Computed values

RPBE run on LaIr4In6 (space group P-6m2), slab: large (remark: +0.30 eV and +0.45 eV on other faces) finished: ΔE_N* − ΔE_O* (RPBE) = 0.854 eV